Task: estimate the PET-MAD-S 1.6 (machine-learned potential) result for SbScV (#139).
Answer: bulk modulus 87 GPa